First-principles data

According to DFT-PBE, ordered CuIn<sub>0.5</sub>Ga<sub>0.5</sub>O<sub>2</sub> (space group P-3m1, No. 164) has a calculated bandgap energy of 0.32 eV.
According to GW (G0W0 from PBE), ordered Ga<sub>0.5</sub>Al<sub>0.5</sub>N (space group P3m1, No. 156) ((11-20) in-plane biaxial strain of +2%) has a calculated bandgap energy of 3.86 eV.
At the HSE06@PBE level, ordered Ge<sub>0.5</sub>Si<sub>0.5</sub>O<sub>2</sub> (space group F-43m, No. 216) shows a calculated bandgap energy of 5.94 eV.
According to DFT-PBE, CeNiAs (space group P6<sub>3</sub>/mmc, No. 194) has a calculated bandgap energy of 0.00 eV.